Computed values

Formula	Space group	Functional	Result
AlGaSb2O8	Cm, No. 8	HSE06	mean Ga–neighbor distance (6 nearest neighbors) 1.992 angstrom; mean Al–neighbor distance (6 nearest neighbors) 1.945 angstrom
Y2Sc6AlGaN10	C2, No. 5	HSE06	mean Ga–neighbor distance (6 nearest neighbors) 2.270 angstrom; mean Al–neighbor distance (6 nearest neighbors) 2.178 angstrom
Al3GaBi4S8	P-1	PBEsol	mean Ga–neighbor distance (6 nearest neighbors) 2.437 angstrom
Y2AlGaO6	P2_1/c, No. 14	HSE06	mean Ga–neighbor distance (6 nearest neighbors) 1.988 angstrom; mean Al–neighbor distance (6 nearest neighbors) 1.914 angstrom
H6InGaN2F6	Cm, No. 8	r2SCAN	mean Ga–neighbor distance (6 nearest neighbors) 1.927 angstrom; mean In–neighbor distance (6 nearest neighbors) 2.107 angstrom